Computed values

ωB97X-D3(BJ) gives the product complex of the gas-phase ligand exchange Hf(N(CH3)2)4 + SiH(CH3)3 → HfH(N(CH3)2)3 + Si(CH3)3(N(CH3)2) (in the singlet electronic state) a Si–N distance (bond formed in the reaction) of 1.80 Å and a MBO of the Si–N bond that forms in the reaction of 0.83. r2SCAN-D4//ωB97X-D3(BJ) gives the reaction of BBrF2 with HF to form BF3 and HBr in the gas phase an enthalpy of reaction at 298 K of -79.5 kJ/mol.